rev-vdW-DF2 gives Si₆Ge₅Sn in P3m1 an average DOS within approximately ±0.4 eV of the Fermi level of 0.070 states/eV per atom.

rVV10 gives VMo₃Te₂S₆ in Pm (uniaxial [100] strain of +0.8%) an average DOS within approximately ±0.4 eV of the Fermi level of 0.429 states/eV per atom, a strain energy of 0.585 meV atom⁻¹ and a stress along the uniaxial loading direction (positive for tension) of 1.129 GPa.

GGA-PBE predicts that ZrNbF₆ in I4/mmm (cell parameters taken from ZrVF₆) (remark: doubtful) has an average DOS within approximately ±0.4 eV of the Fermi level of 0.763 states/eV per atom.

GGA-PBEsol predicts that RuCoNi2Si8 in P4mm (-4.5% biaxial strain in the (100) plane, other dimensions held) has an average DOS within approximately ±0.4 eV of the Fermi level of 0.254 states/eV per atom, a strain energy of 79.15 meV atom⁻¹ and a direction-averaged in-plane stress σ_ip (positive for tension) of -23.59 GPa.

GGA-PBEsol predicts that Ti₄Nb₃Al₉ in P4/mmm has an average DOS within approximately ±0.4 eV of the Fermi level of 0.632 states/eV per atom.

GGA-PBEsol gives Ti₂MoCN₂ in P-3m1 (uniaxial [1-100] strain of +2.4%) an average DOS within approximately ±0.4 eV of the Fermi level of 0.406 states/eV per atom, a strain energy of 6.990 meV atom⁻¹ and a stress along the uniaxial loading direction (positive for tension) of 9.783 GPa.

RPBE gives CsC₈ (caesium graphite) in Fddd (remark: doubtful) an average DOS within approximately ±0.4 eV of the Fermi level of 0.184 states/eV per atom.

r2SCAN meta-GGA predicts that Ta4V2C3N3 in P-62m has an average DOS within approximately ±0.4 eV of the Fermi level of 0.536 states/eV per atom.

vdW-DF-C09 gives La₂Ag₃Cu₃Al₄ in Amm2 an average DOS within approximately ±0.4 eV of the Fermi level of 0.441 states/eV per atom.

r2SCAN meta-GGA gives GeSi3C3Sn in P3m1 (+2% biaxial strain in the (0001) plane) an average DOS within approximately ±0.4 eV of the Fermi level of 0.102 states/eV per atom.

rev-vdW-DF2 predicts that Nb₃SnS₈ in Imm2 (remark: doubtful) has an average DOS within approximately ±0.4 eV of the Fermi level of 0.574 states/eV per atom.

PBE+SOC gives IrO₂ (iridium(IV) oxide) in Pa-3 (remark: doubtful) an average DOS within approximately ±0.4 eV of the Fermi level of 0.587 states/eV per atom.

BLYP predicts that Hf3CN2 in P21/m has an average DOS within approximately ±0.4 eV of the Fermi level of 0.258 states/eV per atom.

GGA-PBE gives Fe (elemental iron) in I4/mmm (under uniaxial strain of +1.6% in the [100] direction, other dimensions fixed) an average DOS within approximately ±0.4 eV of the Fermi level of 1.331 states/eV per atom, a largest single-site spin moment (m_max) of 1.605 μB, a strain energy of 4.347 meV atom⁻¹ and a stress along the uniaxial loading direction (positive for tension) of 8.091 GPa. In the lab, unstrained Fe (fcc, Fm-3m) shows an ordered moment of 0.7 μB (for Fe, metastable fcc phase).

DFT-LDA gives HfZr₃N₄ in P-6m2 an average DOS within approximately ±0.4 eV of the Fermi level of 0.263 states/eV per atom.

DFT-LDA gives Zr3NbO8 in P4/mmm (at 4.5 GPa) (remark: doubtful) an average DOS within approximately ±0.4 eV of the Fermi level of 0.274 states/eV per atom.